First-principles data

r²SCAN+D4 gives LaSi2SrZn2 (P-3m1) a formation energy per atom of -0.6 eV/atom.
HISS predicts that the (101) surface of Tl2SeI4 (I4/mmm) (17.6 Å film) has an ionisation energy of 6.1 eV.
PBEsol gives a substitutional tungsten impurity at the titanium site (8-fold site) in Mn5Si3-type Si3Ti5 (site fraction 1/20) an energy of substitution of 0.6 eV.
r²SCAN+SOC predicts that the Ir2LaSbSn (1 0 0) surface (P4/nmm) (8.8 Å thin film) has a DOS near EF (about ±0.2 eV) of 0.598 states/eV per atom.
r2SCAN predicts that V3Ru2 (P4/mmm) has a cell volume per atom of 13 Å3/atom.
r2SCAN predicts that Ga4Mn3 (R-3m) has a DOS near EF (about ±0.4 eV) of 0.455 states/eV per atom, a near-EF spin polarization of -33.47 % and a maximum local spin moment of 3.162 μ_B.
r²SCAN+rVV10 predicts that Sc substituting for Ti in Ba2ZrTiO6 (P4mm) (1 in 4) has a net spin magnetic moment per cell of 0.942 μ_B and a maximum local spin moment of 0.122 μ_B.
r2SCAN predicts that a substitutional phosphorus impurity at the oxygen site in InOSc3 (R-3m) (site fraction 1/7) has a DOS near EF (about ±0.4 eV) of 0.681 states/eV per atom.
OFR2 predicts that Hf2Ga5 (P4/mbm) has a DOS near EF (about ±0.4 eV) of 0.478 states/eV per atom.
PBEsol gives a substitutional sulfur impurity at the nitrogen site (next to 3 Hf and 3 Zr) in Hf2N5VZr2 (R-3m) (site fraction 1/20) (remark: doubtful: two programs disagree under PBEsol) an energy of substitution of 2.5 eV.
HSE06 predicts that the CuS2Y (0 0 1) surface (P212121) (6.2 Å thin film) has an electron affinity χ of 3.7 eV.
N12 predicts that SrSn2Te3 (C2/m) has a formation energy per atom of -0.7 eV/atom.